{"compound": "Ni4AgAl5", "space_group": "P4/mmm", "method": "GGA-PBEsol", "average volume per atom [A^3/atom]": 13}
{"compound": "CsAuF6", "space_group": "R-3m, no. 166", "system": "(11-20) surface, film 12.1 angstroms in thickness", "method": "TM", "remark": "doubtful: it includes the strain energy of another functional's geometry", "surface formation energy [J/m^2]": 0.1}
{"compound": "RbGeF2Cl", "space_group": "P21/m", "system": "neutral Ar interstitial, 40-atom cell, from the pure elements", "method": "r2SCAN+rVV10", "E_f [eV]": 0.7}
{"compound": "V5Pt4Ni", "space_group": "P4/mmm", "system": "(101) surface, 5.3 Å film", "method": "r²SCAN", "average nearest-neighbour interatomic distance [Å]": 2.426, "film thickness (nucleus to nucleus) [Å]": 4.323, "closest atom–atom distance [Å]": 2.280}
{"compound": "Pt2AuZn7", "space_group": "P3m1", "method": "r²SCAN", "average volume per atom [A^3/atom]": 16}
{"compound": "Cr2AlC", "space_group": "R-3m", "system": "Sn substituting for Al, 1 in 7", "method": "DFT-LDA", "electronic DOS in a window of about ±0.4 eV centered on the Fermi energy [states/eV per atom]": 0.981, "spin polarization around the Fermi energy [%]": -6.66, "total spin magnetic moment of the cell [μB]": 6.23, "largest atomic spin magnetic moment [μB]": 0.482}
{"compound": "Y2CdGe2", "space_group": "P4/mbm, no. 127", "system": "Au_Cd center, substituted fraction x = 1/6", "method": "HSE", "remark": "doubtful: it includes the strain energy of another functional's geometry", "ΔE_sub [eV]": -0.2}
{"compound": "beta1-Cu3Al", "space_group": "Fm-3m", "system": "Fe substituting for Al, 1 in 8", "method": "r²SCAN", "lattice constant a [Å]": 5.776, "mean dopant–neighbour distance over the 8 closest atoms [Å]": 2.487, "per-atom volume change ΔV/V0 [%]": -0.299}
{"compound": "Zn2SeTe", "space_group": "I-42d, no. 122", "method": "N12-SX", "electron effective mass m* [m₀]": 0.12}
{"compound": "PbZnSeTe", "space_group": "P3m1, no. 156", "system": "nanosheet, 2-layer", "method": "HSE06+D3", "calculated lowest direct bandgap [eV]": 1.335, "harmonic average of the effective mass of holes over crystal directions [m₀]": 1.046}
{"compound": "Pt2Se3Te", "space_group": "P2/m, no. 10", "system": "As_Te center, substituted fraction x = 1/4", "method": "SevenNet-l3i5 (machine-learned potential)", "remark": "doubtful: it includes the strain energy of another functional's geometry", "ΔE_sub [eV]": 0.2}
{"compound": "TaNbW2", "space_group": "P4/mmm, no. 123", "system": "(110) surface, film 6.8 angstroms in thickness", "method": "GGA-PBEsol", "WF [eV]": 4.8}
{"compound": "TiPdSi", "space_group": "P-62m", "method": "r²SCAN", "electronic DOS in a window of about ±0.4 eV centered on the Fermi energy [states/eV per atom]": 0.572}
{"compound": "MgTiZn2", "system": "slab model of the (110) surface, thickness ≈ 9 Å, Ag substituted for the outermost Mg", "method": "r²SCAN", "remark": "doubtful", "WF [eV]": 4.1}
{"compound": "Ti3CrN4", "space_group": "R-3m, no. 166", "method": "PET-OMat-S (machine-learned potential)", "modulus of rigidity (Hill average) [GPa]": 141.6, "Young's modulus (Voigt–Reuss–Hill average) [GPa]": 357.2, "C11 [GPa]": 445.7, "C12 [GPa]": 155.0, "C13 [GPa]": 163.1, "C33 [GPa]": 396.5}
{"compound": "CePdCd", "space_group": "P-62m, no. 189", "method": "GGA-PBEsol", "electronic DOS in a window of about ±0.2 eV centered on the Fermi energy [states/eV per atom]": 2.719, "spin polarization around the Fermi energy [%]": 57.02, "largest atomic spin magnetic moment [μB]": 0.505}
{"compound": "CoNiSi", "space_group": "Pnma, no. 62", "system": "(001) surface, film 7.0 angstroms in thickness", "method": "GGA-PBEsol", "WF [eV]": 4.7}
{"compound": "Ta2W2Ru", "space_group": "I4/mmm, no. 139", "system": "V_Ru^{×} center, 25 atoms per supercell, pure elements as reference", "method": "r²SCAN", "E_f [eV]": 2.4}
{"compound": "In2Al5As6Sb", "space_group": "Cm, no. 8", "system": "V_As^{×} center (site 1 of 6), calculated in a cell of 42 atoms", "method": "r²SCAN", "average nearest-neighbor outward relaxation at the defect site [Å]": -0.231, "maximum change in position of a host atom [Å]": 0.576}
{"compound": "MgLa2ZrO6", "space_group": "P21/c", "method": "HISS+SOC", "calculated VBM–CBM gap [eV]": 6.8}
{"compound": "TaNbCrFe", "space_group": "P4mm", "system": "(110) surface, 8.6 Å film", "method": "HSE", "total magnetic moment per atom [Bohr magnetons per atom]": 0.6}
{"compound": "MgYZn4", "space_group": "P6/mmm, no. 191", "system": "V_Y^{×} center, calculated in a cell of 36 atoms", "method": "HSE", "electronic DOS in a window of about ±0.4 eV centered on the Fermi energy [states/eV per atom]": 0.395}
{"compound": "PdPt19Al12", "space_group": "Cm, no. 8", "method": "r²SCAN", "lattice constant a [Å]": 10.85, "unit-cell parameter b [Å]": 7.948, "c [Å]": 10.77}
{"compound": "Cs2RbFeF6", "space_group": "Fm-3m", "system": "(110) surface, 6.5 Å film", "method": "HSE", "calculated VBM–CBM gap [eV]": 5.3}
{"compound": "MnCo3", "space_group": "P-6m2, no. 187", "system": "(11-20) surface, film 4.9 angstroms in thickness", "method": "HSE", "remark": "doubtful: the cells may differ in a second way, such as a distortion that only some of them made, so their differences needn't come from the stated change", "total magnetic moment per atom [Bohr magnetons per atom]": 2.4}
{"compound": "Cu2HgIn2S5", "space_group": "Cm, no. 8", "method": "HISS", "calculated lowest direct bandgap [eV]": 1.216, "harmonic average of the effective mass of holes over crystal directions [m₀]": 0.445}
{"compound": "Ba2Cu2HfS5", "space_group": "C2/m, no. 12", "system": "V_Cu^{×} center, 30 atoms per supercell, pure elements as reference", "method": "r²SCAN", "E_f [eV]": 0.9}
{"compound": "Ta4W3Mo", "space_group": "Pmmm, no. 47", "system": "Pb_Ta center (next to 4 Mo and 4 W), substituted fraction x = 1/16", "method": "HSE", "electronic DOS in a window of about ±0.4 eV centered on the Fermi energy [states/eV per atom]": 0.596}
{"compound": "NbVN2", "space_group": "Imm2", "system": "(100) surface, 5.7 Å film", "method": "GGA-PBEsol", "surface formation energy [J/m^2]": 3.2}
{"compound": "Ir2B3", "space_group": "P63/mmc, no. 194", "system": "(10-10) surface, film 10.7 angstroms in thickness", "method": "HSE", "remark": "doubtful: it includes the strain energy of another functional's geometry", "surface formation energy [J/m^2]": 1.8}
{"compound": "Co2AsO4Cl", "space_group": "P21/m, no. 11", "system": "Ge_As center, substituted fraction x = 1/4", "method": "r²SCAN", "total spin magnetic moment of the cell [μB]": 25, "largest atomic spin magnetic moment [μB]": 2.721}
{"compound": "Cd2SePo", "space_group": "I-42d, no. 122", "method": "r²SCAN", "heat of formation [eV/atom]": -0.5}